Simulation summary

Task: estimate the r²SCAN result for an O atom (bonded to 1 In and 2 Ga; 3.67 Å from the defect) at an O vacancy (charge +2; the missing O was bonded to 3 Ga; nearest metals Ga at 1.8 Å, Ga at 2.1 Å, Ga at 2.8 Å, In at 3.1 Å and Ga at 3.5 Å) in a-InGaO (In:Ga = 1:2) (remark: such values missed their lab check; a learned potential made the glass).
Answer: ¹⁷O NMR quadrupolar coupling parameter C_Q 4.76 MHz and EFG asymmetry parameter η 0.54

Q: What does PBEsol on HSE06 geometries give for Ni on Hf's site in HfSiO4 in I41/amd (charge 0, spin 1, about C1 symmetry, nucleus: Si with 4 O at 1.61 to 1.64 Å, 3.58 Å from the atom with the most spin) (remark: the isotropic part lacks core polarization)?
A: The ²⁹Si isotropic hyperfine coupling constant is -7.55 MHz and the ²⁹Si dipolar hyperfine coupling T (A∥ = a_iso + 2T) is -0.96 MHz.